Calculated properties

When a nickel substitutional in BC8 silicon (substitution level 1/64) is calculated with DFT-r2SCAN, the substitutional energy is 0.65 eV.

We ran DFT-HSE06 on a substitutional zinc impurity at the gallium site (site 4 of 7) in AlGa$_7$N$_6$As$_2$ (P3m1, #156) (substitution level 1/21) and found that its substitutional energy is -0.61 eV.

We ran rVV10 on a substitutional tungsten impurity at the antimony site in SnSb$_2$Te$_4$ (R$\bar{3}$m, #166) (substitution level 1/8) and found that its substitutional energy is 2.12 eV.

When a substitutional selenium impurity at the antimony site in Ga$_4$NP$_2$Sb (Pmm2, #25) (substitution level 1/4) is calculated with DFT-HSE06, the substitutional energy is -1.15 eV.

When a substitutional cobalt impurity at the manganese site in AlMnNb$_6$ (Pm$\bar{3}$, #200) (substitution level 1/4) is calculated with MACE-MPA-0 (machine-learned potential), the substitutional energy is 0.21 eV.

We ran r2SCAN+SOC on Ga substituting for Bi in Y2BiO2 (I4/mmm) (1 in 5) and found that its substitutional energy is 1.55 eV.

We ran DFT-r2SCAN on a substitutional phosphorus impurity at the carbon site in rock-salt thorium monocarbide (substitution level 1/16) and found that its substitutional energy is -2.05 eV.

When a substitutional selenium impurity at the bismuth site in BiGaRbH (P3m1, #156) (substitution level 1/9) is calculated with TM (remark: doubtful: it includes the strain energy of another functional's geometry), the substitutional energy is -0.70 eV.

When a substitutional carbon impurity at the boron site in Cu$_2$Rh$_4$Sc$_2$B (I4/mmm, #139) (substitution level 1/4) is calculated with DFT-PBEsol, the substitutional energy is 1.05 eV.

When a substitutional arsenic impurity at the titanium site in L12 Rh$_3$Ti (substitution level 1/8) is calculated with r2SCAN+SOC, the substitutional energy is 2.01 eV.

When a substitutional calcium impurity at the strontium site in Mg$_5$Sr (P6/mmm, #191) (substitution level 1/12) is calculated with DFT-PBEsol, the substitutional energy is 0.19 eV.

We ran MACE-MPA-0 (machine-learned potential) on P substituting for Te (site 3 of 4) in MgZn6S3Te4 (Cm) (1 in 12) and found that its substitutional energy is 0.61 eV.